Pb2Hg2AsP2Sb (space group C2) by HSE06 hybrid DFT -> calculated electronic band gap 0.00 eV
Zr3MoIr2 (space group Cmmm) by HSE06 hybrid DFT -> calculated electronic band gap 0.00 eV